Formula; Symmetry; Theory; Result
Zr6PtIn; Pm-3; DFT (r2SCAN); "shear modulus 43.9 GPa; Young's modulus 117 GPa; Poisson ratio 0.33; density 8.40 g/cm³; hydrostatic bulk modulus 117 GPa; universal anisotropy index 0.68"
CuAg4; C2/m, no. 12; DFT (r2SCAN); "colour CIELAB (L*) 95; colour CIELAB (a*) 0.00; colour CIELAB (b*) 13; colour CIELAB (C*) 13"